Calculated properties

An isolated 0.71 nm thick (111) slab of Au in Fm-3m (slab of 3 atomic layers, ordered O adlayer (6.8 atoms/nm²) on the top surface) was studied in RPBE on rescaled r2SCAN geometries (remark: partly reconstructed from the ideal cut), where its DOS at EF per conductor atom equals 0.338 states/(eV atom).
Within r²SCAN, an isolated 0.59 nm thick (101) slab of MoSi2 in I4/mmm (6 atomic layers, Si termination top and bottom, bulk-truncated d12(Si–Mo) = 0.99 Å, ordered N adatoms (7.4 nm⁻²) on the top face only) (remark: partly reconstructed from the ideal cut; magnetic here, unlike the bulk, perhaps spuriously; functionals differ widely on its moments) is found to have a DOS at EF per conductor atom of 0.417 states/(eV atom).
Within PBEsol on rescaled r2SCAN geometries, a free-standing [110] nanowire (d = 0.46 nm) of Al2Sc in Fd-3m (5 atoms per unit cell, composition Al3Sc2) is found to have a N(EF) of 1.52 states/(eV atom).
Within LDA on PBEsol geometries, random substitution of aluminum by silicon in Al3Sc in Pm-3m (concentration 16% on the aluminum sublattice, 12.0 per 100 sites overall) is found to have a N(EF) of 0.35 states/(eV atom).
Random substitution of tungsten by magnesium in W in Im-3m (N_defects/N_sites = 3.0/100) was studied in PBEsol, where its N(EF) equals 0.43 states/(eV atom).
An isolated 3.92 nm thick (0001) slab of Ta2N in P-3m1 (24 atomic planes, both surfaces ending in Ta 1.26 Å above the adjacent N plane as cut) was studied in PBEsol on rescaled r2SCAN geometries, where its N(EF) equals 0.371 states/(eV atom).
Chemical (antisite) disorder in Al3V in I4/mmm (D0₂₂ structure, antisite disorder with LRO S = 0.00 (1 ordered, 0 random), initial magnetic moments parallel) was studied in PBEsol (remark: a cell changed shape, which a film might not allow), where its N(EF) equals 0.61 states/(eV atom) and its excess energy per atom over the defect-free crystal equals 0.190 eV per atom.
Within RPBE on rescaled r2SCAN geometries, an isolated 0.21 nm thick (11-20) slab of Pd2Al3 in P-3m1 (1-atomic-layer slab) is found to have a N(EF) of 0.668 states/(eV atom).
Random substitution of titanium by tantalum in TiSi2 in Fddd (concentration 36% on the titanium sublattice, 11.9 per 100 sites overall) was studied in PBEsol, where its N(EF) equals 0.19 states/(eV atom).
A free-standing [10-10] nanowire (d = 0.97 nm) of TaSi2 in P6222 (42 atoms per unit cell, composition Ta14Si28) was studied in r²SCAN (remark: partly reconstructed from the ideal cut), where its N(EF) equals 0.477 states/(eV atom).
Within PBEsol + non-self-consistent spin-orbit coupling on rescaled r2SCAN geometries, an isolated 1.31 nm thick (110) slab of Ru2Al3 in I4/mmm (number of atomic layers N = 6) is found to have a N(EF) of 0.574 states/(eV atom).
Antisite disorder in Ni3Al in Pm-3m (long-range order parameter 0.49, where 1 is ordered and 0 random, begun with parallel moments) was studied in LDA on PBEsol geometries (remark: any ferromagnetism of this host is weak, and may not be real), where its N(EF) equals 1.0 states/(eV atom) and its excess energy per atom over the defect-free crystal equals 0.094 eV per atom.
Random substitution of titanium by ruthenium in TiN in Fm-3m (concentration 6% on the titanium sublattice, 2.9 per 100 sites overall) was studied in r2SCAN on PBEsol geometries, where its N(EF) equals 0.40 states/(eV atom).
Within PBEsol, random substitution of hafnium by tungsten in HfN in Fm-3m (concentration 24% on the hafnium sublattice, 12.0 per 100 sites overall) is found to have a N(EF) of 0.26 states/(eV atom).
Chemical (antisite) disorder in Al2La in Fd-3m (long-range order parameter S = 0.76, with 1 fully ordered and 0 fully disordered) was studied in PBEsol (remark: from only two cells; the lattice partly rebuilt itself on relaxing), where its N(EF) equals 0.62 states/(eV atom) and its excess energy per atom over the defect-free crystal equals 0.148 eV per atom.
Within PBEsol + non-self-consistent spin-orbit coupling, an isolated 1.13 nm thick (111) slab of Pt in Fm-3m (slab of 5 atomic layers, ordered O adlayer (7.5 atoms/nm²) on the top surface) is found to have a DOS at EF per conductor atom of 1.53 states/(eV atom).
Within r²SCAN, a free-standing [010] nanowire (d = 0.93 nm) of Ru2Si in Pnma (21 atoms per unit cell, composition Ru14Si7) (remark: magnetic here, unlike the bulk, perhaps spuriously; functionals differ widely on its moments; another spin state competes) is found to have a N(EF) of 0.668 states/(eV atom).
Within PBEsol + non-self-consistent spin-orbit coupling on rescaled r2SCAN geometries, a free-standing [110] nanowire (d = 1.21 nm) of OsAl in Pm-3m (36 atoms per unit cell, composition Al18Os18) (remark: functionals differ widely on its moments; run without spin, though it may be magnetic) is found to have a N(EF) of 0.739 states/(eV atom).
An isolated 2.34 nm thick (110) slab of AuAl2 in Fm-3m (number of atomic layers N = 11) was studied in r²SCAN, where its N(EF) equals 0.309 states/(eV atom).
A free-standing [111] nanowire (d = 0.61 nm) of TaC in Fm-3m (20 atoms per unit cell, composition Ta10C10) was studied in PBEsol on rescaled r2SCAN geometries, where its N(EF) equals 0.761 states/(eV atom).
Random substitution of molybdenum by bromine in Mo in Im-3m (N_defects/N_sites = 3.0/100) was studied in PBEsol, where its N(EF) equals 0.60 states/(eV atom).
An isolated 1.07 nm thick (11-20) slab of Al3Ir in P63/mmc (number of atomic layers N = 5) was studied in RPBE on rescaled r2SCAN geometries, where its N(EF) equals 0.241 states/(eV atom).
Within r2SCAN on PBEsol geometries, chemical (antisite) disorder in CoSi2 in Fm-3m (long-range order parameter S = 0.50 (S = 1 fully ordered, S = 0 fully random), ferromagnetic starting moments) (remark: the lattice partly rebuilt itself on relaxing; a cell changed shape, which a film might not allow; not fully relaxed; this functional tends to overestimate metals' moments) is found to have a N(EF) of 0.36 states/(eV atom) and an excess energy per atom over the defect-free crystal of 0.327 eV per atom.
A free-standing [100] nanowire (d = 1.02 nm) of TiSi in Pnma (36 atoms per unit cell, composition Ti18Si18) was studied in r²SCAN (remark: magnetic here, unlike the bulk, perhaps spuriously; functionals differ widely on its moments), where its N(EF) equals 0.358 states/(eV atom).